Calculations on the (102) surface of Ru3Si [P4/mmm] with DFT (r2SCAN) yield a r2SCAN Ead(H2O) of -0.52 eV, a r2SCAN Ead(NH3) of -1.11 eV and a r2SCAN adsorption energy difference (H2O minus NH3) of 0.587 eV.
With DFT (r2SCAN), we obtain for the (110) facet of L21 MgNi2Sb a r2SCAN Ead(H2O) of -0.87 eV, a r2SCAN Ead(NH3) of -1.01 eV and a r2SCAN adsorption energy difference (H2O minus NH3) of 0.139 eV.
Calculations on Ho2RuIr3 [P6_3/mmc] with DFT (r2SCAN) yield a r2SCAN Ead(H2O) of -1.24 eV, a r2SCAN Ead(NH3) of -1.28 eV and a r2SCAN adsorption energy difference (H2O minus NH3) of 0.037 eV.
Calculations on the (001) surface of CaIr2Si [I41/amd] with DFT (r2SCAN) yield a r2SCAN Ead(H2O) of -0.74 eV, a r2SCAN Ead(NH3) of -1.14 eV and a r2SCAN adsorption energy difference (H2O minus NH3) of 0.404 eV.
With DFT (r2SCAN), we obtain for the (111) facet of LiAg14In [I4/mmm] (slab: large) a r2SCAN Ead(H2O) of -0.65 eV, a r2SCAN Ead(NH3) of -0.78 eV and a r2SCAN adsorption energy difference (H2O minus NH3) of 0.126 eV.
Calculations on the (13-1) facet of LiCu3Ru2O6 [C2/m] with DFT (r2SCAN) yield a r2SCAN Ead(H2O) of -0.91 eV, a r2SCAN Ead(NH3) of -1.36 eV and a r2SCAN adsorption energy difference (H2O minus NH3) of 0.449 eV.
With DFT (r2SCAN), we obtain for HfTa3Co2 [Fmm2] a r2SCAN Ead(H2O) of -1.15 eV, a r2SCAN Ead(NH3) of -1.46 eV and a r2SCAN adsorption energy difference (H2O minus NH3) of 0.308 eV.
Calculations on the (115) facet of Ni15Zn4Al [P4/mmm] with DFT (r2SCAN) yield a r2SCAN Ead(H2O) of -0.40 eV, a r2SCAN Ead(NH3) of -0.76 eV and a r2SCAN adsorption energy difference (H2O minus NH3) of 0.363 eV.